Computed values

HSE06 ΔSCF gives a Si atom (bonded to 4 C at 1.80 to 1.92 Å; 1.8 Å from the defect's centre; 1.3 Å into the 4H-SiC from the interface at the C face (000-1) of 4H-SiC) at a C dangling bond (backed by three Si) (charge -1; 0.7 Å into the 4H-SiC from the interface at the C face (000-1) of 4H-SiC) in a stack of model 3 of the polar SiO2/4H-SiC interfaces (remark: atoms' shifts narrowly missed their lab check; one small model of the interface; the frozen core made Si's shifts 12% too large in test molecules) a Si 2p binding energy shift with respect to the same atom without the defect of -1.01 eV. r²SCAN predicts that an O2_i molecule in a-In-Ga-Zn-O at an In:Ga:Zn atomic ratio of 10:1:1 (charge -1, as a superoxide ion, with O bonded to Zn at 2.08 Å, and O bonded to In at 2.38 Å, In at 2.64 Å) (remark: a learned potential made the glass) has an O–O bond length of 1.329 Å, an ω_max of the defect (harmonic, host fixed) of 1161 cm⁻¹ and an average Bader charge of those O atoms of -0.40 e. ωB97M-V//ωB97X-D3(BJ) gives the gas-phase dissociation InCl(OMe) → In(OMe) + Cl (remark: not checked against measurements) a bond cleavage energy at 0 K of 2.01 eV. ωB97X-D3(BJ) gives the gas-phase oxygen transfer MoCp2 + N2O → MoOCp2 + N2 a Mo–O internuclear separation for the new bond in the first-listed product of 1.69 Å, a Mayer bond order (MBO) of the newly formed Mo–O bond in the first product of 2.00 and a first product's Hirshfeld charge on molybdenum of 0.53 e. GGA-PBEsol gives m-phase ZrO2 (P21/c) with a germanium content of 12.5% of all cations (cell and ions relaxed to zero stress, single Zr28Ge4O64 SQS cell) a direction-averaged clamped-strain static permittivity of 20.6, a smallest principal static relative permittivity, strain-clamped of 17.7, an intermediate principal value of the clamped static dielectric tensor of 21.0 and a maximum principal value of the clamped static dielectric tensor (constant strain) of 23.3. scalar-relativistic MP2 gives the S + Zn system (two neutral atoms in free space) (lowest state found, referenced to the free atoms) (remark: not checked against measurements) an E_int at R = 1.1 Å of 40.10 eV, an E_int at R = 1.2 Å of 25.23 eV, an E_int at R = 1.3 Å of 15.33 eV, an E_int at R = 1.4 Å of 8.737 eV, an E_int at R = 1.5 Å of 4.420 eV and an E_int at R = 1.6 Å of 1.673 eV. GGA-PBEsol predicts that Mn diffusion along the Σ3 (111)[1-10] symmetric tilt grain boundary in fcc Cu (remark: the same calculation in r2SCAN missed its lab check) has a sum of migration energy along [1-10] and any defect formation energy of 2.02 eV, a sum of migration energy along [11-2] and any defect formation energy of 2.02 eV, a minimum activation energy over directions, referenced to bulk diffusion of -0.01 eV and a ΔQ + E_seg for the direction of lowest activation energy, with ΔQ = Q_gb − Q_bulk of 0.01 eV. r2SCAN+rVV10 gives the reaction NH2* + Hhfac → hfac* + NH3 (Hhfac = hexafluoroacetylacetone (enol)) on amorphous Si3N4 film surface with NH2 and NH site densities of 4.3 and 4.3 nm⁻², respectively (cell footprint 1.16 nm²) (remark: this method missed its lab check on barriers; a lower path may exist; its edge-sharing tetrahedra may be unusually reactive; one patch of a glass that a learned potential made; the slab has a lower form) a surface reaction barrier starting from the adsorbed state of 0.77 eV and a ΔE_TS (vs. separated reactants) of -0.09 eV. a mean-field microkinetic model on optB88-vdW//rev-vdW-DF2 (worse than guessing on published processes) predicts that RuOF4 + NH3 + H2 thermal ALD of Ru on an Ru(0001) substrate, reactants dosed in the order listed (doses: 10 Pa for 2 s then 100 Pa for 10 s then 100 Pa for 10 s, with 5 s purges) (remark: this model missed its lab check; depends on steps whose barriers are unknown; the window has gaps; near this end, the outcome rests on a by-product's vapour pressure, which is very unsure) has a minimum ALD-window substrate temperature (50–400 °C scanned) of 150 °C. ωB97M-V/SMD//B3LYP-D4 gives the hydrolysis of Si(NHSiH3)2(OH)-OSiH3 (a SiON cluster model) at the Si-O bond by liquid water (neat H₂O, associative path, 3 added explicit H₂O) (remark: this method missed its lab check) a free energy of activation ΔG_act (25 °C, max. rise from reactants or any prior minimum) of 87.1 kJ mol⁻¹ and a common logarithm of the transition-state theory (TST) rate per bond per second in pure water at 25 °C of -2.5. LAK on r2SCAN geometries predicts that an O atom (bonded to 2 In and 2 Zn; 3.45 Å from the defect) at interstitial H (charge -1; as a hydroxyl; nearest metals In at 2.5 Å, In at 2.6 Å, In at 2.7 Å, Zn at 2.8 Å and In at 2.8 Å) in amorphous In-Ga-Zn oxide (In:Ga:Zn = 3:1:1) (remark: such values missed their lab check; a learned potential made the glass; metals trap two of the electrons, and in HSE06 such forms are almost never as stable as charge +1; includes a lasting rearrangement of the glass) has a ¹⁷O quadrupolar coupling constant C_Q of 2.85 MHz. PBE0-D3(BJ)/SMD//B3LYP-D4 predicts that the aqueous cleavage of the Si-O bond of Si(CH2SiH3)(OH)2-OSiH3 (a cluster model of a low-k film or a silane's monolayer) by HF (3 further explicit waters, etchant at 1 mol/L, associative path) (remark: this method missed its lab check) has a free energy of activation ΔG_act (25 °C, max. rise from reactants or any prior minimum) of 62.0 kJ mol⁻¹ and a log10 of the per-bond transition state theory rate in s⁻¹ at 25 °C in 1 M etchant of 1.9. r²SCAN predicts that an O atom (bonded to 1 In and 3 Zn; 3.53 Å from the defect) at an O vacancy (charge +2; the missing O was bonded to 2 In, 1 Ga and 1 Zn; nearest metals In at 2.0 Å, Zn at 2.1 Å, Ga at 2.3 Å, In at 2.8 Å and In at 2.8 Å) in a-InGaZnO4 (cooling rate 3 K/ps) (remark: not checked against measurements; a learned potential made the glass; includes a lasting rearrangement of the glass; without the cell's charged background, about 0.2 eV higher per unit of positive charge; with the core hole its sign may differ) has a ΔE_B(O 1s, initial state) with respect to the pristine-film O average of -0.31 eV and an O 1s binding energy shift without final-state effects, relative to the same atom in the absence of the defect of -0.02 eV. PBEsol (partly with r2SCAN force constants) + T-matrix and Boltzmann transport predicts that Al_i in c-BP (q = +3, no scattering by free electrons or holes) (remark: the same calculation in r2SCAN missed its lab check on dopants that give free carriers; from a small supercell, whose images affect the defect strongly) has a κ_ph (T = 300 K, n_def = 1 × 10¹⁷ cm⁻³) of 495 W/m·K, a κ_L at 300 K with 1 × 10¹⁸ defects/cm³ of 486 W/m·K, a κ_L at 300 K with 1 × 10¹⁹ defects/cm³ of 422 W/m·K, a phonon thermal conductivity at 300 K and a defect density of 1 × 10²⁰ cm⁻³ of 241 W/m·K and a κ_lat(300 K) at a defect concentration of 1×10²¹ cm⁻³ of 96.9 W/m·K. ωB97M-V//ωB97X-D3(BJ) gives the gas-phase dissociation MoH(CO)3⁺ → MoH(CO)2⁺ + CO (remark: not checked against measurements; a ground state's spin is unsure) an energy change on dissociation at 0 K of 1.55 eV. r2SCAN+rVV10 gives a free-standing (101) film of 8 cation layers cut from polar orthorhombic (Pca21) ZrO2 (polar axis c, with 1 HCl taken up on each face per 37 Å² cell, faces named by its polarization as cut) (remark: not checked against measurements; the film left that phase as it relaxed, and what it became depends on the search; sensitive to the arrangement of H) a difference in vacuum energy level, positively poled face minus negatively poled face of 0.79 eV.